Simulation summary

Calculations on TaW3CN3 [Pmm2] with r²SCAN+SOC yield a formation energy per atom of -0.50 eV per atom. Calculations on SrLaKSSe2 [Cmcm, orthorhombic] with SOGGA (remark: doubtful: it includes the strain energy of another functional's geometry) yield a formation energy per atom of -1.59 eV per atom.